formula, symmetry, system, method, remark, ΔE vs. lowest-energy terrace site [eV]
metallic silver (Ag), Fm-3m, "adsorbed atomic Cl on the (111) surface, unreconstructed vicinal (557) surface with A-type steps (close-packed, square microfacet), terrace width 14.1 Å, one Cl per 8.6 Å of step length, Cl in the hcp hollow site at the terrace center, bound to 3 terrace Ag atoms", PBEsol, not checked against measurements, 0.04